Compound & Symmetry & Case & Theory & Remark & E$_{form}$ [eV] \\
\hline
Sn2GeSi9 & Pmm2 & neutral Ge vacancy, 48-atom cell, from the pure elements & r2SCAN & doubtful: a label or description may not fit the structure that was computed & 1.81 \\
La$_{5}$CoSn & P4/mmm & neutral Sn-on-Co antisite defect, pure-element reservoirs, 28-atom supercell & r2SCAN & - & -1.81 \\